DFT results

compound & theory & remark & distance to the closest W atom at the foot of the step [angstrom] & Bader charge at the foot of the step [e] & absolute Hirshfeld spin magnetic moment at the base of the step [μB] \\
\hline
isolated Ag adatom at a close-packed step edge of W(110) & r²SCAN+rVV10 & the slab's magnetism may be an artefact & 2.71 & -0.23 & 0.00 \\